At the r²SCAN level, monoclinic Cs4IrO4 (space group C2/m, monoclinic) shows an elastic stiffness constant C11 of 42.9 GPa, an elastic stiffness constant C12 of 22.8 GPa, an elastic stiffness constant C13 of 18.1 GPa, an elastic stiffness constant C22 of 65.4 GPa, an elastic stiffness constant C23 of 14.5 GPa and an elastic stiffness constant C33 of 48.7 GPa.
At the r²SCAN level, monoclinic Ba2Fe2P2N (space group C2/m, monoclinic) shows an elastic stiffness constant C46 of 5.3 GPa.
According to r²SCAN, alpha-LiSiON has an elastic stiffness constant C11 of 261 GPa, an elastic stiffness constant C12 of 52.4 GPa, an elastic stiffness constant C13 of 43.9 GPa, an elastic stiffness constant C22 of 179 GPa, an elastic stiffness constant C23 of 47.6 GPa and an elastic stiffness constant C33 of 298 GPa.
At the r²SCAN level, monoclinic AgMgPdF6 (space group C2/c, monoclinic) shows an elastic stiffness constant C11 of 91.1 GPa, an elastic stiffness constant C12 of 53.1 GPa, an elastic stiffness constant C13 of 35.7 GPa, an elastic stiffness constant C22 of 110 GPa, an elastic stiffness constant C23 of 43.9 GPa and an elastic stiffness constant C33 of 45.9 GPa.
According to r2SCAN+rVV10, monoclinic Ba2P7Cl (space group P21/m, monoclinic) has an elastic stiffness constant C46 of -6.4 GPa.
At the r²SCAN level, monoclinic PtCu4Si (space group C2/m, monoclinic) shows an elastic stiffness constant C44 of 88.6 GPa, an elastic stiffness constant C55 of 59.0 GPa, an elastic stiffness constant C66 of 55.9 GPa, an elastic stiffness constant C15 of 17.0 GPa, an elastic stiffness constant C25 of 16.3 GPa and an elastic stiffness constant C35 of -59.2 GPa.
According to r²SCAN, monoclinic SrCa2YS4 (space group P2/m, monoclinic) has an elastic stiffness constant C46 of 15.3 GPa.
According to r²SCAN, HfO2 (space group C2/m) has an elastic stiffness constant C11 of 298 GPa, an elastic stiffness constant C12 of 130 GPa, an elastic stiffness constant C13 of 122 GPa, an elastic stiffness constant C22 of 305 GPa, an elastic stiffness constant C23 of 93.5 GPa and an elastic stiffness constant C33 of 362 GPa.
According to r²SCAN, monoclinic Zr2Pd2Zn3 (space group C2/m, monoclinic) has an elastic stiffness constant C44 of 70.5 GPa, an elastic stiffness constant C55 of 54.4 GPa, an elastic stiffness constant C66 of 40.7 GPa, an elastic stiffness constant C15 of -7.2 GPa, an elastic stiffness constant C25 of 0.9 GPa and an elastic stiffness constant C35 of 14.2 GPa.
At the r²SCAN level, orthorhombic La4AlSn8 (space group Pmm2, orthorhombic) shows an elastic stiffness constant C44 of 33.7 GPa, an elastic stiffness constant C55 of 38.0 GPa and an elastic stiffness constant C66 of 47.6 GPa.
According to r²SCAN, triclinic MoSb2O6 (space group P-1, triclinic) has an elastic stiffness constant C24 of 3.6 GPa, an elastic stiffness constant C25 of 0.3 GPa, an elastic stiffness constant C26 of 8.9 GPa, an elastic stiffness constant C34 of -5.8 GPa, an elastic stiffness constant C35 of -1.8 GPa and an elastic stiffness constant C36 of -9.9 GPa.
At the r²SCAN level, Sr2HfTiO6 (space group Fm-3m) shows an elastic stiffness constant C11 of 355 GPa, an elastic stiffness constant C12 of 95.4 GPa and an elastic stiffness constant C44 of 98.6 GPa.
At the r²SCAN level, monoclinic K3PuO4(OH)2·2H2O (space group P21/c, monoclinic) shows an elastic stiffness constant C11 of 50.0 GPa, an elastic stiffness constant C12 of 19.1 GPa, an elastic stiffness constant C13 of 27.8 GPa, an elastic stiffness constant C22 of 57.6 GPa, an elastic stiffness constant C23 of 20.2 GPa and an elastic stiffness constant C33 of 68.7 GPa.
According to r²SCAN, tetragonal zirconium orthogermanate (space group I41/a, tetragonal) has an elastic stiffness constant C16 of 23.3 GPa.
According to r²SCAN, Zr2Pt (space group I4/mcm) has an elastic stiffness constant C11 of 199 GPa, an elastic stiffness constant C12 of 152 GPa, an elastic stiffness constant C13 of 96.7 GPa, an elastic stiffness constant C33 of 242 GPa, an elastic stiffness constant C44 of 31.0 GPa and an elastic stiffness constant C66 of 7.4 GPa.
According to r²SCAN, trigonal Sc3P2S (space group P-3m1, trigonal) has an elastic stiffness constant C11 of 194 GPa, an elastic stiffness constant C12 of 50.9 GPa, an elastic stiffness constant C13 of 60.8 GPa, an elastic stiffness constant C33 of 179 GPa, an elastic stiffness constant C44 of 83.5 GPa and an elastic stiffness constant C14 of 16.3 GPa.